Simulation summary

Q: What does DFT-r2SCAN give for Ba3Zn2Ga4 [P-6m2, no. 187]?
A: The average net Bader charge per Ba atom is 1.21 e, the average net Bader charge per Zn atom is -0.52 e and the average net Bader charge per Ga atom is -0.65 e.

Q: What does DFT-r2SCAN give for Ba2Cu3P4 [Ibam]?
A: The ε2^inter(0.5 eV) is 8.6, the ε2^inter(0.75 eV) is 4.5, the ε2^inter(1 eV) is 3.8, the ε2^inter(1.25 eV) is 4.2, the ε2^inter(1.5 eV) is 5.9 and the ε2^inter(2 eV) is 9.9.

Task: estimate the DFT-r2SCAN result for V2Ru5Si [Pbam, no. 55].
Answer: ε′(633 nm) 10 and dielectric loss factor ε″ at 633 nm wavelength 49

Q: What does r²SCAN shifted to the HSE06 gap give for Gd5O4(TeO3)2Cl3 [C2/m]?
A: The refractive index n (λ → ∞) is 1.97, the optical dielectric constant is 3.88, the n at 589 nm is 2.01, the double refraction at long wavelengths is 0.089, the birefringence Δn at 589 nm is 0.098 and the Vd is 34.

Q: What does DFT-HSE06 give for LaBiAl2O6 [Imm2, no. 44]?
A: The calculated VBM–CBM gap is 4.7 eV.

Q: What does DFT-r2SCAN give for Nb4SnC2As [P-6m2, no. 187]?
A: The bulk modulus K is 187 GPa.

Task: estimate the DFT-r2SCAN result for Mg2PdAl6 [P-3m1, no. 164].
Answer: (ρλ)_max (worst transport axis) 15.5 ×10⁻¹⁶ Ω m²

Q: What does DFT-r2SCAN give for Rh5Ir2Pt [I4/mmm, no. 139]?
A: The Fermi-level density of states is 1.11 per eV per atom.

Task: estimate the DFT-r2SCAN result for LaMgAu2Zn [I-4m2].
Answer: elastic tensor component C11 95.7 GPa, elastic tensor component C12 74.1 GPa, elastic tensor component C13 70.9 GPa, elastic tensor component C33 118 GPa, elastic tensor component C44 31.1 GPa and elastic tensor component C66 21.2 GPa

Task: estimate the DFT-r2SCAN result for LuYO2(O2) [Cm, no. 8].
Answer: conduction-band effective mass 3.50 mₑ

Q: What does DFT-r2SCAN give for Hf2Ni2Ga [Cmmm, no. 65]?
A: The CIE L* is 76, the CIELAB a* (+ red, − green) is 3, the b* is 3 and the chroma C* is 4.

Task: estimate the DFT-r2SCAN result for the 119Sn Mössbauer spectrum of Ca2Ag3Al4Sn [P-4m2, no. 115].
Answer: isomer shift (IS) at the Sn site relative to CaSnO3 or SnO2 1.84 mm/s, nuclear quadrupole splitting of Sn 0.58 mm/s, electric field gradient Vzz at Sn -7.01 ×10²¹ V/m² and EFG asymmetry parameter η at the Sn site 0.00